Computed values

1. NaCdInI3Br in Pnma: the study of doping limits (r2SCAN, against HSE06's band edges) n-type pinning energy below the CBM 0.92 eV
2. orthorhombic indium gallium oxide (In4Ga2O9) in Cmcm, orthorhombic: the study of doping limits (r2SCAN, against HSE06's band edges) n-type pinning energy below the CBM -1.85 eV